| Compound | Space group | Method | Remark | Enthalpy of mixing ΔH_mix from the Cmmm end members CuInF4 and CuAlF4 [meV/atom] |
|---|---|---|---|---|
| Cu2AlInF8 | Immm | PBE | doubtful: the cell and its end members may not have kept one structure | 7.960 |